Simulation summary

crystal, space group, case, method, remark, result
tetragonal Li2AgSn2, I41/amd, electrons, r2SCAN + spin-orbit coupling, "The undoped crystal's own electrons and holes change the coefficient by 10 μV/K or more up to 10²¹ per cm³ at 300 K, up to 10²¹ at 600 K and up to 10²¹ at 900 K, and the second set's often at heavier doping and lower temperature too. Those values, of which some even have their sign reversed, hang on the overlap, and on giving electrons and holes the same relaxation time. r2SCAN can close a real gap", 900 K Seebeck coefficient when doped to 1e+18 carriers per cubic centimeter 14 uV/K; 900 K Seebeck coefficient when doped to 1e+19 carriers per cubic centimeter 14 uV/K; 900 K Seebeck coefficient when doped to 1e+20 carriers per cubic centimeter 14 uV/K; 900 K Seebeck coefficient when doped to 1e+21 carriers per cubic centimeter 15 uV/K
cubic K2Pb2O3, I213, holes, r2SCAN + spin-orbit coupling, -, 900 K Seebeck coefficient when doped to 1e+18 carriers per cubic centimeter 503 uV/K; 900 K Seebeck coefficient when doped to 1e+19 carriers per cubic centimeter 308 uV/K; 900 K Seebeck coefficient when doped to 1e+20 carriers per cubic centimeter 139 uV/K
tetragonal TbSF, P4/nmm, holes, r2SCAN + spin-orbit coupling, -, 900 K Seebeck coefficient when doped to 1e+18 carriers per cubic centimeter 702 uV/K; 900 K Seebeck coefficient when doped to 1e+19 carriers per cubic centimeter 504 uV/K; 900 K Seebeck coefficient when doped to 1e+20 carriers per cubic centimeter 313 uV/K; 900 K Seebeck coefficient when doped to 1e+21 carriers per cubic centimeter 159 uV/K
MgZn7O8, Cm, electrons, r2SCAN + spin-orbit coupling, -, 900 K Seebeck coefficient when doped to 1e+18 carriers per cubic centimeter -451 uV/K; 900 K Seebeck coefficient when doped to 1e+19 carriers per cubic centimeter -258 uV/K; 900 K Seebeck coefficient when doped to 1e+20 carriers per cubic centimeter -100 uV/K